First-principles data

HSE12s run on Co2CuAl3 [P4/mmm] finished: calculated E_gap = 0.0 eV
PBEsol run on MoRuAl4 [Cmmm], (010) surface, 8.5 Å film finished: D(E) averaged from about 0.2 eV below to about 0.2 eV above EF = 0.276 states/eV per atom
WC run on Fe3CoSn4 [Im-3m] (remark: not the ground state; doubtful: it includes the strain energy of another functional's geometry) finished: formation energy = 0.2 eV per atom
MACE-MPA-0 (machine-learned potential) run on MnFe5Pt2Ni8 [P1] finished: formation energy = -0.1 eV per atom
r2SCAN run on LaZnAsN [R3m] finished: D(E) averaged from about 0.2 eV below to about 0.2 eV above EF = 0.811 states/eV per atom, average vF = 2.660 10⁵ m/s
MGGAC run on LaIrAl3 [I4mm], (100) surface, 4.3 Å film finished: D(E) averaged from about 0.2 eV below to about 0.2 eV above EF = 0.433 states/eV per atom
r2SCAN+rVV10 run on epsilon-InSe, Be replacing Se (Be_Se) (site 2 of 2), site fraction 1/16 (remark: doubtful) finished: net spin magnetization integrated over the cell = 0.222 Bohr magnetons, maximum site-projected spin moment = 0.058 Bohr magnetons
r2SCAN+D3(BJ) run on 1T-NbS2, Se replacing S (Se_S), site fraction 1/18 finished: substitution energy E_sub = 0.5 eV
r2SCAN run on Y4Rh3Pd [P4/mmm], Pt replacing Rh (Pt_Rh) (site 3 of 3), site fraction 1/12 finished: substitution energy E_sub = -0.8 eV
HSE06 run on Sn3Ge7Si2 [P3m1], neutral Ge-site vacancy (V_Ge) (site 2 of 7), relative to the pure elements, supercell of 36 atoms (remark: doubtful: it includes the strain energy of another functional's geometry) finished: E_f = 2.7 eV
vdW-DF3-opt1 run on AlB2-type HfB2, Te replacing B (Te_B), site fraction 1/16 (remark: doubtful: it includes the strain energy of another functional's geometry) finished: substitution energy E_sub = 10.0 eV
rVV10 run on β-PbO, Hf replacing Pb (Hf_Pb), site fraction 1/16 finished: substitution energy E_sub = -2.6 eV
PET-OMat-S (machine-learned potential) run on TlAsTe2 [R3m], (11-20) face, d_slab = 10.4 Å finished: surface energy γ = 0.2 J m-2
rVV10 run on AgI [P63mc], neutral I vacancy (site 2 of 2), 32-atom cell (remark: doubtful: the moment doesn't fit the electron count, so bands are partly filled on this k-mesh) finished: net spin magnetization integrated over the cell = 0.553 Bohr magnetons, maximum site-projected spin moment = 0.056 Bohr magnetons
LDA run on Au3Te6Br2Cl [P1] (remark: doubtful: it includes the strain energy of another functional's geometry) finished: mixing energy relative to AuTe2Cl and AuTe2Br in the Cm structure = 2.597 meV/atom
r2SCAN+rVV10 run on Zr3ZnN [Cmcm], (110) surface, 6.4 Å film finished: surface energy γ = 2.3 J m-2
PBEsol run on full-Heusler VCo2Ga, Ni replacing Co (Ni_Co), site fraction 1/16 finished: cell parameter a = 5.688 Å, average distance from the impurity site to the 8 nearest atoms = 2.474 Å, lattice volume change on a per-atom basis = 0.202 %
PET-OMat-S (machine-learned potential) run on Co2PtNi [I4/mmm] finished: elastic stiffness coefficient c44 = 118.6 GPa, VRH Poisson's ratio = 0.260, longitudinal wave speed cL in a polycrystal = 4.794 km/s, polycrystalline transverse sound velocity = 2.728 km/s, Debye temperature from elastic wave velocities = 392.6 K
HSE06 run on Ba5Au2O8 [I4/mmm], neutral O-site vacancy (V_O), simulation box of 30 atoms finished: calculated maximum gap around the Fermi energy = 2.524 eV, calculated highest occupied to lowest unoccupied eigenvalue gap = 2.524 eV
PBEsol run on Al3As2Sb [P6_3mc] finished: compression modulus = 64 GPa
PET-OMAD-S (machine-learned potential) run on CaNiAsN [P4/nmm], Ti substituting for Ca, 1 in 8 finished: substitution energy E_sub = 0.5 eV
r2SCAN+rVV10 run on CsCl-type CoSi, In replacing Co (In_Co), site fraction 1/16 finished: D(E) averaged from about 0.4 eV below to about 0.4 eV above EF = 0.507 states/eV per atom, spin polarisation near the Fermi level = -49.76 %, net spin magnetization integrated over the cell = 10.95 Bohr magnetons, maximum site-projected spin moment = 0.916 Bohr magnetons
MACE-MPA-0 (machine-learned potential) run on SrCu3O4 [P4/mmm], neutral Sr-site vacancy (V_Sr), relative to the pure elements, supercell of 32 atoms finished: E_f = 5.5 eV
TM run on VTi3C3N [R3m], O replacing N (O_N), site fraction 1/4 (remark: doubtful: it includes the strain energy of another functional's geometry) finished: substitution energy E_sub = -1.8 eV